Simulation summary

r2SCAN+U gives monoclinic Fe₃Ge₂O₈ [#14] an energy above hull (E_hull) of 14 meV/atom and a mass per unit volume of 5.03 g/cm3.